ZnCr₅Se₈(110) surface (No. 216) by DFT (r2SCAN) => surface energy 0.74 J/m²
P63/mmc BN(0001) on Fd-3m Ge(111) by r2SCAN+rVV10 => work of separation 0.325 J/m², shortest distance across 3.18 Å, interface dipole -0.558 eV
B3 BeTe(110)/cubic BeS(110) interface by r2SCAN+rVV10 => work of separation 0.163 J/m², shortest distance across 3.57 Å, interface dipole -0.0520 eV
rhombohedral Ni₃C(011̄2)/β-Li₃Sb(110), coincidence cell 2 by r2SCAN+rVV10 with HSE06 band edges (remark: this method failed a lab check: a barrier's change between two metals on one substrate) => electron barrier 0.752 eV, hole barrier 0.277 eV
monoclinic La₂SiO₅(100) on a tetragonal Ba₃SiO₅(001) substrate by r2SCAN+rVV10 with HSE06 band edges => valence offset (film less substrate) -1.92 eV, conduction offset (film less substrate) -0.618 eV
Fm-3m CaF2(111) on Pnma BaCO3(100) by r2SCAN+rVV10 with HSE06 band edges => valence offset (film less substrate) -2.28 eV, conduction offset (film less substrate) 0.943 eV
W₃O₇ (No. 143) by DFT (r2SCAN) => largest atomic moment 0.13 μB, magnetisation 0.06 T, size of the spin polarisation at Fermi level 70 %
face-centered cubic Pt(100)/orthorhombic HfSi(001) interface by r2SCAN+rVV10 => work of separation 5.29 J/m², shortest distance across 2.28 Å, contact potential 1.98 eV